Computed values

Formula & Space group & Functional & Vibrational free energy at 50 K [meV per atom] & Vibrational free energy at 100 K [meV per atom] & Vibrational free energy at 200 K [meV per atom] & Vibrational free energy at 298 K [meV per atom] & Vibrational free energy at 600 K [meV per atom] & Vibrational free energy at 1000 K [meV per atom] \\
\hline
Be2SeS & P-4m2 & r2SCAN & 67 & 66 & 58 & 43 & -39 & -203 \\
C8H10Br2MnN4O2 & #15 & r²SCAN+rVV10 & 189 & 187 & 179 & 167 & 106 & -14 \\
FMnPSr & #129 & r2SCAN & 38 & 35 & 21 & -4 & -123 & -338 \\
Ca6FeN5 & P63/mcm & r2SCAN & 53 & 52 & 41 & 22 & -76 & -263 \\
AgBiCl6Cs2 double perovskite & - & r²SCAN+rVV10 & 16 & 7 & -27 & -72 & -256 & -559 \\
In2S4Te & #87 & r²SCAN+rVV10 & 33 & 28 & 7 & -23 & -161 & -401 \\
MnFe2F6 & P42/mnm & r²SCAN+U & 46 & 44 & 32 & 10 & -97 & -296 \\
NZr4 & #64 & r2SCAN & 42 & 39 & 24 & -1 & -117 & -331 \\
B4GeO7 & #31 & r2SCAN & 120 & 119 & 116 & 108 & 59 & -53 \\
BaZn(SeO3)2 & P21/c & r2SCAN & 60 & 57 & 42 & 18 & -89 & -287 \\
chalcopyrite In0.5Ga0.5Sb & - & r²SCAN+rVV10 & 23 & 17 & -9 & -46 & -203 & -471 \\
GeLi2Se4Zn & #7 & r2SCAN & 35 & 31 & 11 & -18 & -150 & -384 \\
CsCl-type InRh & #221 & r2SCAN & 25 & 21 & -1 & -34 & -180 & -432 \\
GaO & #71 & r2SCAN & 60 & 59 & 49 & 31 & -60 & -237 \\
N2O3Ti3 & #36 & r2SCAN & 76 & 75 & 68 & 56 & -18 & -171 \\
P2Se & #11 & r²SCAN+rVV10 & 43 & 40 & 25 & 0.0 & -116 & -328 \\
CuNi2Ti & #59 & r2SCAN & 37 & 35 & 21 & -4 & -121 & -335 \\
orthorhombic PdS2 & - & r²SCAN+rVV10 & 45 & 42 & 28 & 4 & -108 & -316 \\
Al2Sb2Sr & #166 & r²SCAN+rVV10 & 30 & 25 & 3 & -29 & -171 & -418 \\
SnSi2S6 & C2/c & r2SCAN & 49 & 46 & 31 & 7 & -106 & -312 \\
CaNi2Si2 & #139 & r2SCAN & 43 & 41 & 29 & 7 & -102 & -304 \\
Br6Cs2Np & #225 & r²SCAN+rVV10 & 13 & 2 & -35 & -84 & -278 & -595 \\
CuMgSn & #216 & r2SCAN & 29 & 25 & 6 & -25 & -162 & -403 \\
K2MgSn2S6 & C2/m & r²SCAN+rVV10 & 36 & 33 & 16 & -10 & -135 & -358 \\
Ir2P2Sr & #154 & r2SCAN & 41 & 38 & 22 & -4 & -125 & -342 \\
B3Ca4DyO10 & #8 & r2SCAN & 86 & 85 & 76 & 61 & -19 & -176 \\
Heusler Ni2ZrGa & Fm-3m & r2SCAN & 27 & 22 & 0.0 & -33 & -177 & -428 \\
NaYMgWO6 & P21 & r2SCAN & 67 & 66 & 57 & 41 & -43 & -211 \\
Au2F8Zn & #14 & r2SCAN & 50 & 47 & 31 & 7 & -107 & -314 \\
BiGd3O3 & #12 & r2SCAN & 40 & 36 & 17 & -11 & -138 & -365 \\
NiPdS4 & #15 & r²SCAN+rVV10 & 46 & 43 & 29 & 6 & -105 & -311 \\
K2O12P4Pb & #82 & r2SCAN & 87 & 84 & 73 & 55 & -32 & -199 \\